Compound	Case	Method	Remark	Radial force constant k$_{r}$ between As and each of its 3 nearest B neighbours [eV/Å²]	k$_{stretch}$(As–B) for the 4th nearest B [eV/Å²]
zinc-blende BN	arsenic atom occupying a nitrogen lattice site, net charge +2 e	HSE06 hybrid DFT	rough, as its electronic state depends on the k-points; the force constants are rough	22.5	9.0